Calculated properties

Task: estimate the LDA result for Cu3Au-type Pt3In.
Answer: DOS near EF (about ±0.4 eV) 0.712 states/eV per atom

Task: estimate the vdW-DF-cx result for trigonal Cu3Ru3NbIr (space group P3m1, No. 156).
Answer: DOS near EF (about ±0.4 eV) 0.770 states/eV per atom